Compound & Space group & Case & Method & Remark & Work function [eV] & experiment \\
\hline
GeSe & - & Cl-for-Se substitution in a sheet, -1% in-plane biaxial strain, 1 in 16 substituted & PBE+D3(BJ) & doubtful & 3.75 & - \\
(001) IrCoSi$_{2}$ surface & #4 & 9.2 Å thick layer & DFT-PBEsol & - & 4.74 & - \\
(111) Sc$_{3}$In surface & #221 & 5.2 Å thick layer & DFT-PBEsol & - & 3.84 & - \\
orthorhombic NiGe & Pnma & (010) surface, 5.2 Å film & DFT-r2SCAN & - & 4.55 & - \\
(110) CsCl-type LaZn surface & - & 8.0 Å thick layer & DFT-r2SCAN & - & 3.18 & - \\
(100) HfNi$_{2}$Si$_{2}$ surface & #139 & 5.6 Å thick layer & DFT-PBE & - & 4.58 & - \\
(110) FePtNi$_{2}$ surface & #47 & 4.2 Å thick layer & DFT-PBEsol & - & 5.23 & - \\
(100) TaV surface & #11 & 5.5 Å thick layer & RPBE & - & 3.02 & - \\
(010) HfZrTiN$_{3}$ surface & #44 & 4.4 Å thick layer & DFT-PBEsol & - & 2.67 & - \\
(111) NiSi$_{2}$ surface & #225 & 9.3 Å thick layer & DFT (LDA) & - & 4.59 & NiSi2 (Fm-3m): work function = 5.03 eV \\
(11-20) VTaC$_{2}$ surface & #166 & 4.6 Å thick layer & DFT-r2SCAN & - & 4.14 & - \\
NbVN2 & P3m1 & (11-20) surface, 9.3 Å film & DFT-PBE & - & 3.83 & - \\